At the SevenNet-0 (machine-learned potential) level, a neutral H interstitial in RbTlC2O6 (R-3) (30-atom cell, from the pure elements) shows a defect formation enthalpy ΔH_f of -0.69 eV.
According to MACE-MPA-0 (machine-learned potential), the point defect V_Ir⁰ in IrPTe (P2₁3, No. 198) (supercell size: 24 atoms, reference: pure elements) has a defect formation enthalpy ΔH_f of 2.91 eV.
According to PET-OMat-S (machine-learned potential), the point defect As_Al⁰ (site 3 of 5) in GaAl₅As₃Sb₃ (Pm, No. 6) (supercell size: 48 atoms, reference: pure elements) has a defect formation enthalpy ΔH_f of 1.66 eV.
At the DFT-HSE06 level, the point defect Kᵢ⁰ in KRuTeO₆ (P312, No. 149) (supercell size: 27 atoms, reference: pure elements) (remark: not the ground state; doubtful: it includes the strain energy of another functional's geometry) shows a defect formation enthalpy ΔH_f of -2.66 eV.
According to DFT-HSE06, the point defect V_Nb⁰ (13-fold site) in Nb₆FeSn₂ (P31m, No. 157) (supercell size: 27 atoms, reference: pure elements) (remark: doubtful: it includes the strain energy of another functional's geometry) has a defect formation enthalpy ΔH_f of 2.15 eV.
According to PET-OMat-S (machine-learned potential), a neutral Bi-on-Ni antisite (12-fold site) in Ni5GaBi (P4/mmm) (28-atom cell, from the pure elements) has a defect formation enthalpy ΔH_f of 2.97 eV.
At the DFT-r2SCAN level, the point defect V_Ru⁰ in RuSbP (Pmn2₁, No. 31) (supercell size: 24 atoms, reference: pure elements) shows a defect formation enthalpy ΔH_f of 3.50 eV.
According to vdW-DF-C09, the point defect P_As⁰ (site 2 of 3) in GaAl₅P₃As₃ (Pm, No. 6) (supercell size: 24 atoms, reference: pure elements) (remark: doubtful: it includes the strain energy of another functional's geometry) has a defect formation enthalpy ΔH_f of -0.30 eV.
According to DFT-PBEsol, the point defect V_Co⁰ (next to 4 Al and 4 Ga) in Co₄GaAl₃ (Pmmm, No. 47) (supercell size: 32 atoms, reference: pure elements) has a defect formation enthalpy ΔH_f of 0.74 eV.
At the DFT (LDA) level, the point defect V_Si⁰ in CaZnSi (P6₃/mmc, No. 194) (supercell size: 24 atoms, reference: pure elements) shows a defect formation enthalpy ΔH_f of 2.21 eV.
At the MACE-MPA-0 (machine-learned potential) level, the point defect S_Ga⁰ (next to 1 Ga, 2 S and 1 Se) in a sheet of Ga₂SeS (supercell size: 32 atoms, reference: pure elements) shows a defect formation enthalpy ΔH_f of 2.60 eV.
According to HSE06+D3(BJ), the point defect Seᵢ⁰ in InGa₅Se₅S (Cm, No. 8) (supercell size: 36 atoms, reference: pure elements) (remark: doubtful: it includes the strain energy of another functional's geometry) has a defect formation enthalpy ΔH_f of 1.99 eV.
According to r2SCAN+rVV10, the point defect Zrᵢ⁰ in Zr₆MnIn₂ (P6̄2m, No. 189) (supercell size: 27 atoms, reference: pure elements) has a defect formation enthalpy ΔH_f of 3.10 eV.
According to DFT-PBEsol, the point defect V_Pd⁰ (10-fold site) in MgPd₅Bi (P4/mmm, No. 123) (supercell size: 28 atoms, reference: pure elements) has a defect formation enthalpy ΔH_f of 1.17 eV.
According to PET-OMat-S+D3(BJ) (machine-learned potential), the point defect V_Br⁰ (2-fold site) in tellurium tetrabromide (TeBr₄) (C2/c, No. 15) (supercell of 30 atoms, under tellurium-rich conditions) has a defect formation enthalpy ΔH_f of 0.96 eV.
At the DFT-PBEsol level, the point defect V_Zn⁰ (8-fold site) in Sc₃Pt₂Zn₉ (C2/m, No. 12) (supercell size: 28 atoms, reference: pure elements) shows a defect formation enthalpy ΔH_f of 0.94 eV.
According to DFT-HSE06, a neutral Sn vacancy (site 3 of 3) in Pb4Sn3Se2Te5 (Cm) (42-atom cell, from the pure elements) (remark: doubtful: it includes the strain energy of another functional's geometry) has a defect formation enthalpy ΔH_f of 0.70 eV.
At the DFT-r2SCAN level, the point defect V_Al⁰ in CuInAl₄O₈ (F4̄3m, No. 216) (supercell size: 28 atoms, reference: pure elements) shows a defect formation enthalpy ΔH_f of 7.62 eV.
At the AM05 level, the point defect V_Zn⁰ (site 2 of 6) in MgZn₆Se₅Te₂ (R3m, No. 160) (supercell size: 42 atoms, reference: pure elements) (remark: doubtful: it includes the strain energy of another functional's geometry) shows a defect formation enthalpy ΔH_f of 1.74 eV.
At the PET-OMat-S (machine-learned potential) level, the point defect Ir_Al⁰ in LiNbIrAl (F4̄3m, No. 216) (supercell size: 32 atoms, reference: pure elements) shows a defect formation enthalpy ΔH_f of 2.76 eV.
At the r2SCAN+rVV10 level, the point defect V_O⁰ (3-fold site) in Li₂NiCuO₄ (P2/m, No. 10) (supercell size: 32 atoms, reference: pure elements) shows a defect formation enthalpy ΔH_f of 2.30 eV.
According to MS-B86bl, the point defect Pt_Pd⁰ in Fe₁₂PtPd₃ (Im3̄m, No. 229) (supercell size: 32 atoms, reference: pure elements) (remark: doubtful: it includes the strain energy of another functional's geometry) has a defect formation enthalpy ΔH_f of -0.59 eV.
At the DFT-PBEsol level, the point defect Se_C⁰ in Hf₄AlC₂Se (P6̄m2, No. 187) (supercell size: 32 atoms, reference: pure elements) shows a defect formation enthalpy ΔH_f of 2.10 eV.
At the DFT-HSE06 level, a neutral H vacancy (6-fold site) in Cs3CdH5 (I4/mcm) (36-atom cell, from the pure elements) shows a defect formation enthalpy ΔH_f of 0.92 eV.